Computed values

1. rhombohedral NaCu$_{4}$Sb$_{2}$ (11$\bar{2}$0) surface [#166], t$_{film}$ = 6.4 Å: DFT-PBE theoretical band gap 0.0 eV
2. Si$_{2}$N$_{2}$O (disilicon dinitride oxide), film, in (110) orientation,, ~14 Å thick, outermost N replaced by P: HSE06@PBE theoretical band gap 2.9 eV
3. orthorhombic YScAlN$_{3}$ [#44]: PBEsol0 theoretical band gap 2.2 eV
4. tetragonal SnSi$_{2}$Ge$_{3}$ [#119]: HSE06@PBE theoretical band gap 0.8 eV